DFT results

With r2SCAN+rVV10, we obtain for methylsilane adsorbed on a-Si2N2O surface with 1.7 NH2 nm⁻², 3.4 OH nm⁻² and 3.4 NH nm⁻² (1.18 nm² of surface per supercell) (remark: one patch of a glass that a learned potential made; the slab has a lower form) a change in surface dipole moment per simulation cell upon adsorption (positive when its positive end faces outward) of 0.00 e Å, a ZPVE contribution to the adsorption energy of 0.03 eV and a ΔS_ads (harmonic, 250 °C, 1 bar) of -129 J/(mol K).

With RPBE//rev-vdW-DF2, we obtain for H transfer from adsorbed CH2NH to the Ni/Si-terminated NiSi(010) surface (unit cell with b < a < c) to give CH2N* and H* (remark: not checked against measurements) a ΔE of reaction with adsorbates at infinite separation of 0.57 eV.

Calculations on an O atom (neighbours In at 2.10 Å (which has 5 O), In at 2.19 Å (5 O), In at 2.20 Å (6 O), In at 2.22 Å (6 O)) in amorphous 3:1:2 indium-gallium-zinc oxide (quenched structure 1, no defects) with LAK ΔSCF on r2SCAN geometries (remark: not checked against measurements; a learned potential made the glass) yield an O 1s XPS binding energy shift vs. the mean over O atoms in the defect-free film of 0.25 eV.

With r2SCAN+rVV10, we obtain for the reaction C2H3O2* + H2 → AcOH + H* at a full inhibitor layer of acetic acid (bound by AcOH + OH* → C2H3O2* + H2O; 0.7 per nm²) on methylated amorphous SiO2 (a model of SiOCH), with 2.8 Si-CH3 and 1.4 OH per nm² (1.45 nm² cell) (remark: one patch of a glass that a learned potential made; the slab may have a lower form) a H–O separation at the saddle point for the bond that forms of 1.17 Å, a H–Si separation at the saddle point for the bond that forms of 1.64 Å, an interatomic H–H distance at the TS for a bond that breaks of 1.05 Å, an O–Si separation at the saddle point for the bond that breaks of 1.80 Å, a lower bound for the imaginary normal-mode frequency of the first-order saddle point of 586 cm^-1 and a zero-point energy correction to the transition-state energy relative to the separated reactants of 0.16 eV.